Q: What does r²SCAN give for tetragonal AuIrY2 [P4/mmm]?
A: The ω_p is 6.16 eV, the root mean square (RMS) electron velocity on the Fermi surface is 7.85 ×10⁵ m/s, the bulk resistivity × electron mean free path is 10.4 ×10⁻¹⁶ Ω m², the minimum plasma frequency is 6.08 eV, the maximum Drude plasma frequency is 6.21 eV and the ρλ along the most favorable axis is 10.1 ×10⁻¹⁶ Ω m².

Q: What does r2SCAN+rVV10 give for orthorhombic CrZnCs2S4 [Fddd]?
A: The energy separation to the next valence band of the same spin is 0.00 eV.

Q: What does r2SCAN+rVV10 give for KMgZnCl5 [C2/c]?
A: The Mg quadrupolar coupling constant C_Q (absolute value) is 7.14 MHz, the max. NQR freq. (Mg) is 2.07 MHz, the main component V_zz of the EFG tensor at Zn is -1.28 ×10²¹ V/m², the η_Q(Zn) is 0.84, the Zn quadrupolar coupling constant C_Q (absolute value) is 3.78 MHz and the max. NQR freq. (Zn) is 1.03 MHz.

Q: What does r2SCAN+rVV10 give for orthorhombic ScY3Sb2 [Ibam]?
A: The ω_p is 2.83 eV, the root mean square (RMS) electron velocity on the Fermi surface is 3.59 ×10⁵ m/s, the bulk resistivity × electron mean free path is 22.9 ×10⁻¹⁶ Ω m², the minimum plasma frequency is 1.46 eV, the maximum Drude plasma frequency is 3.35 eV and the ρλ along the most favorable axis is 16.3 ×10⁻¹⁶ Ω m².